Simulation summary

When a Mg vacancy defect in periclase (magnesia) (charge 0, spin 1, about D4h symmetry, nucleus: Mg with 6 O at 2.01 to 2.23 Å, 2.23 Å from the atom with the most spin, mean of 2 alike) is calculated with HSE06 (remark: HSE06, which gave the structure, may spread the hole too far; the isotropic part lacks core polarization), the isotropic ²⁵Mg hyperfine coupling a is 2.80 MHz and the axial ²⁵Mg hyperfine coupling b (A∥ = a + 2b) is -0.43 MHz.